Computed values

Compound, System, Method, Remark, Minimum N-W distance between adsorbate N and surface W [Å]
SiH(NMe2)3 adsorbed on bare W(110), "coverage 0.88 per nm², intact", vdW-DF2, "at best metastable, as a reacted form is lower in r2SCAN+rVV10", 2.42